formula; system; functional; remark; result
O2 adsorbed on InP(100)-(2×2), ending in P dimers with one H each; coverage 0.72 per nm², intact; r²SCAN+rVV10; "not checked against measurements; a bond of the surface opens"; adsorption energy E_ads (negative = exothermic) -1.44 eV
amorphous InGaZnO₄ network; reaction Zn-O + NH3 → Zn-NH2 + H-O of one molecule with one Zn-O bond, for cleavage of one typical 1.97 Å bond between the Zn under attack (bound to 5 O) and the departing O (bound to 1 Zn and 3 In, at 92°, 115° and 139° to that bond); r²SCAN+rVV10; "a learned potential made the glass; other bonds change too"; zero-point energy correction to the pre-reaction complex energy (relative to the free gas and the empty glass) 0.15 eV
alpha-cristobalite SiO₂(101) with mixed OSiMe3/OH termination (2.4 and 2.4 groups/nm², respectively); "band of the symmetric C-H stretch of CH3 bonded to Si (the higher in wavenumber of 2 such; 2 modes per cell) at the reacting site after the step O-H* + HfCl4 → O-HfCl3* + HCl, 1.6 nm² per periodic cell"; rev-vdW-DF2; "not checked against measurements; one of several forms of this termination; the product may have lower forms"; IR band intensity per simulation cell (electric field along the surface normal) 3.2 km/mol
Ge–Si bond cleavage in GeH(SiH₃)F-SiH₃ (a cluster model of SiGe) by OH⁻ in aqueous solution; microsolvated by 3 extra waters, 1 mol/L etchant, associative route; PBE0-D3(BJ)/SMD//B3LYP-D4; this method missed its lab check; "ΔG_TS2 relative to the free reactants (Ge-Si breaking, T = 25 °C) 102.2 kJ mol⁻¹; ΔG(separated reactants → Int2) at 25 °C, with the bond cleaved and a new substituent on the central atom 81.3 kJ mol⁻¹; free energy of the H-transfer transition state TS3 relative to the isolated reactants at 25 °C 83.1 kJ mol⁻¹"